{"compound": "a-InGaO (In:Ga = 1:5)", "system": "Ga atom (bonded to 5 O at 1.85 to 2.09 Å), defect-free, quenched sample 3", "method": "r²SCAN with semicore states", "remark": "such values missed their lab check; a learned potential made the glass", "C_Q (e²qQ/h) of ⁷¹Ga [MHz]": 15.8}
{"compound": "a-InGaZnO (In:Ga:Zn = 1:4:1)", "system": "Ga atom (bonded to 4 O; 3.74 Å from the defect) at an O vacancy (charge 0; the missing O was bonded to 1 In, 1 Ga and 1 Zn; nearest metals Ga at 1.5 Å, In at 1.6 Å, Zn at 2.2 Å, Ga at 3.3 Å and Ga at 3.6 Å)", "method": "HSE06 on r²SCAN geometries", "remark": "such values missed their lab check; a learned potential made the glass", "C_Q (e²qQ/h) of ⁷¹Ga [MHz]": 16.4}
{"compound": "a-GaZnO (Ga:Zn = 5:1)", "system": "Ga atom (bonded to 4 O; 3.00 Å from the defect) at an O vacancy holding two H (charge 0; as two H on metals; the missing O was bonded to 2 Ga and 1 Zn; nearest metals Ga at 1.7 Å, Ga at 1.9 Å, Zn at 2.0 Å, Ga at 3.0 Å and Ga at 3.2 Å)", "method": "HSE06 on r²SCAN geometries", "remark": "such values missed their lab check; a learned potential made the glass", "C_Q (e²qQ/h) of ⁷¹Ga [MHz]": 14.6}
{"compound": "amorphous Ga2O3", "system": "Ga atom (bonded to 5 O at 1.88 to 2.02 Å), defect-free, quenched sample 6", "method": "LAK on r²SCAN geometries", "remark": "such values missed their lab check; a learned potential made the glass; the sign means little, as η is near 1", "C_Q (e²qQ/h) of ⁷¹Ga [MHz]": -12.1}